Simulation summary

## Sc2NiAs in P21/m
r2SCAN+rVV10 results
density: 5.28 g/cm³
energy above competing phases: 58 meV/atom
cohesive energy: 5.08 eV/atom
states at Fermi level: 0.31 per eV per atom

## La5AuIn2 in I4/mcm
r2SCAN meta-GGA results
formation energy: -0.6 eV per atom

## BaIn2Pb6 in Immm
r2SCAN meta-GGA results
density: 9.17 g/cm³
cohesive energy: 2.80 eV/atom
states at Fermi level: 0.432 per eV per atom

## AgZn3 in P63/mmc
r2SCAN meta-GGA results
density: 8.54 g/cm³
energy above competing phases: 8 meV/atom
cohesive energy: 1.85 eV/atom
states at Fermi level: 0.21 per eV per atom